compound	symmetry	case	theory	remark	result
Ti5Si3	P63/mcm	interstitial C next to a vacancy of Ti, vacancy on the 4d Ti site	RPBE	not checked against measurements; a lower pair with a displaced host atom isn't counted; only metastable, as the same atoms are lower as a pair	formation energy relative to that of C's most stable site (extreme Ti-rich limit, where a native defect costs no energy) 6.19 eV; formation energy relative to that of C's most stable site (extreme Si-rich limit, where a native defect costs no energy) 4.77 eV; formation energy relative to that of C's most stable site (chemical potentials midway between their two extremes) 5.48 eV
Ta(110) with 0.8 Cl per nm² on its terrace	-	etch step *TaOCl + *Cl → TaOCl2(g) (the Ta is an adatom, and takes Cl from the terrace), 1.23 nm² cell	transition-state theory on rev-vdW-DF2//r2SCAN+rVV10	not checked against measurements; a higher saddle may lie on the way; the products lie above the transition state	log10 of the rate constant of crossing the barrier in s⁻¹ (25 °C) -0.6; log10 of the rate constant of crossing the barrier in s⁻¹ (250 °C) 5.1; log10 of the rate constant of crossing the barrier in s⁻¹ (600 °C) 8.1
interstitial hydrogen near the interface between amorphous La₂O₃ and the underlying amorphous SiO₂	-	amorphous La₂O₃ layer, 5.3 Å away from interface 2, bonded to 1 oxygen when the charge is +1 and to 3 lanthanum when it is -1, Fermi level at the top of the valence band of amorphous La₂O₃, with respect to H₂ molecules	hybrid DFT (HSE06)	one site in one model; the H stays a proton, with its electrons on the stack's own atoms; not converged with the cell's size; not checked against measurements	formation energy (charge 0) 0.84 eV
wurtzite AlN	-	C on the N site complexed with Ge on the Al site, charge +1, spin 1/2, about Cs symmetry, nucleus: N with 4 Al at 1.86 to 1.91 Å, 3.15 Å from the atom with the most spin, mean of 2 alike	hybrid DFT (HSE06)	the sign means little, as η is near 1	quadrupole coupling eQVzz/h of ¹⁴N 0.16 MHz; field-gradient asymmetry η 0.99
CH₂N(ads) → CH₂(ads) + N(ads) on Al-terminated D023-ZrAl₃(110)	-	-	rev-vdW-DF2	-	C-N distance in the transition state (breaking bond) 2.20 Å; magnitude of the transition state's imaginary frequency (rigid slab) 315 cm-1; net Bader charge on the adsorbate in the transition state -2.64 e; zero-point correction to the forward barrier -0.09 eV
Ru	P6₃/mmc	randomly distributed substitutional Br on Ru sites, concentration of 6.2 per 100 host sites	DFT (PBEsol)	-	root-mean-square displacement of the atoms from their lattice sites 0.10 Å; largest principal strain against the perfect crystal at equal volume (in any cell, uncertain by up to 2 points) 0.4 %
a shorted capacitor of wurtzite Al0.67Sc0.33N (0001) between Mo(110) electrodes	-	8 cation planes thick, ordered alloy with zigzag chains of the rarer cation, bcc Mo strained to fit the film, single domain, with 1/3 O added for each outermost cation at its top interface, at the bottom electrode	PBEsol on r2SCAN+rVV10 geometries	the same calculation in r2SCAN+rVV10 missed its lab check; an interface reacted; includes any change in the interface's bonding	change in the electron barrier on polarization switching (pointing away from the electrode minus toward it) -0.40 eV
hydroxylated monoclinic ZrO2(-111), with 4.5 bridging OH per nm²	-	surface O atom (bonded to Zr, and to B of the adsorbate; accepting an H bond from O; 0.3 Å above the adsorbate-free surface's top heavy atom) beside the adsorbed product of the step O-H* + BCl3 → O-BCl2* + HCl, coverage 0.75 per nm²	r2SCAN ΔSCF on r2SCAN+rVV10 geometries	its lab check passed, but had no case like this; the product may have lower forms	core-level O 1s binding energy (from the vacuum level of the adsorbate-free surface, calibrated to one measured line) 534.86 eV; core-level O 1s binding-energy shift (relative to the substrate's own line) 0.20 eV; initial-state part of the O 1s shift (relative to the substrate's own line) -0.54 eV; final-state (screening) part of the O 1s shift (relative to the substrate's own line) 0.74 eV
N₂OSi₂	Cmc2₁	Sc on the Si site, μ_tot(q = 0) = 1 μB, μ_tot(q = -1) = 0 μB	hybrid DFT (HSE06)	from an extrapolated curve; such values missed their lab check	relaxation energy (charge 0, from the geometry of charge -1) 0.79 eV; Huang Rhys factor (charge 0, from the geometry of charge -1) 17
amorphous indium gallium zinc oxide with an atomic ratio of In:Ga:Zn = 1:2:1	-	O atom (bonded to 1 In and 2 Ga at 1.85 to 2.22 Å), defect-free, melt-quenched sample 7	DFT (r2SCAN)	such values missed their lab check; a learned potential made the glass	quadrupole coupling C_Q of ¹⁷O 5.61 MHz; field-gradient asymmetry η 0.54
AlH3(N(CH3)3) adsorbed on Al-terminated θ-CuAl2(001) precovered with 2.2 Me-amd per nm²	-	1.83 nm² cell, Me-amd: N,N'-dimethylacetamidinate	optB88-vdW//rev-vdW-DF2	the same calculation in rev-vdW-DF2 missed its lab check on clean surfaces; the layer has a lower arrangement that the search missed	adsorption energy (negative if bound) -1.25 eV
C	Fd3̄m	Be on a lattice site complexed with O on a lattice site, μ_tot(q = +1) = 1 μB, μ_tot(q = 0) = 0 μB	DD-r2SCAN	such barriers missed their lab check, and real ones can be far lower	Marcus capture barrier (hole capture at charge 0) 0.03 eV
In_4 on clean RuAl(110)	-	not reacted with the substrate	RPBE	the same calculation in r2SCAN+rVV10 missed its lab check; a larger cell may hold a lower, longer shape	energy of the heaped or upright form less the flat-lying form 0.65 eV
amorphous InGaZn₄O₇ with an amorphous HfO₂ overlayer	-	added F atom (bonded to 2 Zn at 2.07 to 2.10 Å and 1 In at 2.10 Å; 2.5 Å into the amorphous InGaZn4O7 from the interface) at an O vacancy with added 2 F (charge 0; 1.3 Å into the amorphous InGaZn4O7 from the interface) in a stack	PBEsol ΔSCF on HSE06 geometries	atoms' shifts narrowly missed their lab check; one small model of the interface	core-level F 1s binding energy (from the valence band maximum of amorphous InGaZn4O7, calibrated to one measured line) 683.51 eV
aqueous cleavage of the Ge-Ge bond of Ge(GeH₃)₂(OH)-GeH₃ (a cluster model of germanium) by HF with H₃O⁺	-	associative mechanism, 3 additional explicit waters, preformed etchant complex at 1 mol/L	r2SCAN-D4/SMD//B3LYP-D4	this method missed its lab check; ωB97M-V's barriers for Ge and SiGe are far above those from measured etch rates	Gibbs energy barrier at 25 °C (largest rise from the reactants or any minimum reached first) 150.4 kJ/mol; log10 of the Eyring rate per bond in s⁻¹ (25 °C, 1 mol/L of preassociated etchant) -13.6
4H-CSi	-	As on the Si site complexed with Be on the Si site, 4H polytype, charge 0, spin 1/2, on the hexagonal site of Si and the quasi-cubic site of Si, about C1 symmetry, nucleus: C with 1 Be at 1.82 Å and 3 Si at 1.84 to 1.86 Å, 3.2 Å from the atom with the most spin	r2SCAN on HSE06 geometries	in a test radical the isotropic part was over 25% off the all-electron value	isotropic ¹³C hyperfine coupling a 15.4 MHz; axial ¹³C hyperfine coupling b (A∥ = a + 2b) 6.38 MHz
Al₈As₇Sb	F4̄3m	Cd on the Al site, site 16e of an ordered alloy, neighbours 3×As and 1×Sb, ⟨d⟩ = 2.49 Å, most favourable growth regime, elemental-referenced chemical potentials of 0 eV (Cd) and -0.33 eV (Al)	r2SCAN with HSE06 band edges	not checked against measurements	formation energy with Fermi level at valence band top (charge 0) 1.31 eV; formation energy with Fermi level at valence band top (charge -1) 1.90 eV; formation energy with Fermi level in mid gap 1.07 eV
reaction Pt(CH3)3(Cp)* → Pt(cyclo[CCHCHCHCH])(CH3)3* + H* on Si-terminated PtSi(011) (axes b < a < c) precovered with 17.7 Pt per nm²	-	cell cross-section 1.58 nm^2	harmonic transition-state theory on optB88-vdW//rev-vdW-DF2	the same calculation in rev-vdW-DF2 missed its lab check on clean surfaces' barriers; an adsorbed state may be short-lived; the surface itself rearranges; may be too fast, as any rise to the separated fragments isn't counted	log10 of the forward rate constant in s⁻¹ (200 °C) 4.4; log10 of the forward rate constant in s⁻¹ (300 °C) 6.1; log10 of the forward rate constant in s⁻¹ (400 °C) 7.2
HfO₄Zr	Pc	Zn on the Hf site, polar orthorhombic phase, Hf and Zr in alternate (001) planes, charge -1, spin 1/2, about C1 symmetry, nucleus: Zn with 6 O at 2.09 to 2.26 Å, part of the defect, 2.09 Å from the atom with the most spin	hybrid DFT (HSE06)	this charge is never the stable one; the isotropic part lacks core polarization	principal ⁶⁷Zn hyperfine value (smallest in size) -13.3 MHz; principal ⁶⁷Zn hyperfine value (middle in size) -14.7 MHz; principal ⁶⁷Zn hyperfine value (largest in size) -15.5 MHz
reaction Hf(cyclo[CCHCHCHCH])Cp(NH)Cl* → HfCp(NH)Cl* + cyclo[CCHCHCHCH]* on Hf/N-terminated HfN(100)	-	-	r2SCAN+rVV10//rev-vdW-DF2	the same calculation in rev-vdW-DF2 missed its lab check; DFT didn't follow the whole path	activation barrier from the adsorbed reactant 0.85 eV
Br-covered Ir(100) at a coverage of 3.4 Br atoms/nm², starting from the clean surface	-	removal of one surface atom as Ir(g), 1.18 nm^2 surface supercell	RPBE//r2SCAN+rVV10	not checked against measurements; an upper bound	removal energy (at the easiest site found, with any ligands taken from the surface) 6.49 eV
Ga-Zn-O in the amorphous phase (Ga:Zn at. ratio 1:2)	-	O atom (bonded to 1 Ga and 3 Zn; 2.72 Å from the defect) at interstitial H (charge -1; as H on metal; nearest metals Zn at 1.7 Å, Zn at 1.7 Å, Zn at 2.6 Å, Ga at 2.7 Å and Zn at 2.7 Å)	DFT (r2SCAN)	not checked against measurements; a learned potential made the glass; usually not the lowest form at this charge; without the cell's charged background, about 0.2 eV higher per unit of positive charge; with the core hole its sign may differ	initial-state O 1s binding-energy shift (relative to its element's mean in the defect-free film) 0.13 eV; initial-state O 1s binding-energy shift (relative to the same atom without the defect) -0.12 eV
transition state of the gas-phase silylation Hf(N(CH3)2)3Cp + SiH4 → Hf(N(CH3)2)3(SiH3) + CpH	-	on the singlet potential energy surface	ωB97X-D3(BJ)	-	Hf-C distance (breaking bond) 2.69 Å; Hf-C Mayer bond order (breaking bond) 0.91; H-Si distance (breaking bond) 2.16 Å; H-Si Mayer bond order (breaking bond) 0.22; Hf-Si distance (forming bond) 2.91 Å; Hf-Si Mayer bond order (forming bond) 0.65
SiHCl₂ on Si-terminated TaSi₂(101̄2) with 7.9 Br atoms per nm² preadsorbed	-	cell cross-section 1.53 nm^2	RPBE//rev-vdW-DF2	the same calculation in rev-vdW-DF2 missed its lab check on clean surfaces; the surface itself rearranges; the layer rearranges into a higher form than its reference, and a lower one may exist; an adsorbed state may be short-lived; the layer has a lower arrangement that the search missed; may include a further rebuilding of the surface	change in adsorption energy from the clean surface (positive if weaker) 1.80 eV
bilayer of α-In2Se3-type Al2Se3 (fourfold side down) in AbBcA CaAbC stacking	-	anion positions in capital letters, lowest atomic plane first	DFT-LDA	not checked against measurements; rough, as the gap is nearly or fully closed	valence band maximum relative to the vacuum above -6.629 eV; conduction band minimum relative to the vacuum above -6.584 eV
Si3H8 adsorbed on Si-terminated C54-TiSi2(111) precovered with 1.7 C6H6 per nm²	-	1.82 nm² cell	optB88-vdW//rev-vdW-DF2	the same calculation in rev-vdW-DF2 missed its lab check on clean surfaces; a pose with a barely broken bond is lower; an adsorbed state may be short-lived; it may split as it lands	adsorption energy (negative if bound) -0.76 eV
zinc-blende AsGa	F4̄3m	interstitial Ti atom, charge +1, spin 3/2, about Td symmetry, nucleus: As with 4 Ga at 2.46 to 2.53 Å and 1 Ti at 2.85 Å, 2.85 Å from the atom with the most spin, mean of 6 alike	PBEsol on HSE06 geometries	the isotropic part lacks core polarization; in a test radical the isotropic part was over 25% off the all-electron value	isotropic ⁷⁵As hyperfine coupling a -2.74 MHz; axial ⁷⁵As hyperfine coupling b (A∥ = a + 2b) 8.54 MHz
activated complex through which MoO₂Br₂ and Ga(CH₃)₃ exchange ligands in the gas phase to form MoO₂(CH₃)Br and Ga(CH₃)₂Br	-	on the singlet potential energy surface	ωB97X-D3(BJ)	-	magnitude of the imaginary frequency 108 cm-1; O-Ga distance (additional bond between the two reactants) 2.19 Å; O-Ga Mayer bond order (additional bond between the two reactants) 0.19; total Hirshfeld charge on the first reactant's atoms 0.06 e
amorphous Al₂O₃ with an amorphous ZrO₂ overlayer	-	O atom (bonded to 3 Zr at 2.03 to 2.35 Å; 3.6 Å from the defect's centre; 1.7 Å into the amorphous ZrO2 from the interface) at interstitial H (charge -1; 4.0 Å into the amorphous ZrO2 from the interface) in a stack	r2SCAN ΔSCF on HSE06 geometries	atoms' shifts narrowly missed their lab check; one small model of the interface; includes a wider rearrangement of the stack	core-level O 1s binding-energy shift (relative to the mean line inside the amorphous ZrO2 without the defect) -0.68 eV
InP	F-43m	Si on P's site at the In core of the Lomer edge dislocation, Burgers vector 1/2⟨110⟩, line along ⟨110⟩, glide plane (001), core structure: 5/7 ring, one defect per 16.7 Å of line	DFT (r2SCAN)	not checked against measurements; includes the potential of a charged line, which depends on the cell; the crystal between the cell's cores is strongly sheared	transition level above the bulk valence band (+1/0, at the core) 0.45 eV; transition level above the bulk valence band (0/-1, at the core) 0.51 eV
HfO₄Si	I4₁/amd	Ptᵢ migration, path: the lowest for long-range travel along one line, charge +2	DFT (r2SCAN)	not checked against measurements	migration barrier 1.12 eV; migration volume (positive if pressure raises the barrier) 0.3 Å³; slope of the migration barrier with tensile biaxial strain in the (001) plane -43 meV/%; slope of the migration barrier with tensile strain under uniaxial stress along [100] -21 meV/%
reaction Co(Cp)* + H* → Co* + CpH* on Co/Si-terminated CoSi2(110)	-	-	r2SCAN+rVV10//rev-vdW-DF2	this method puts whole depositions too far uphill	reaction energy (each species adsorbed separately) -0.63 eV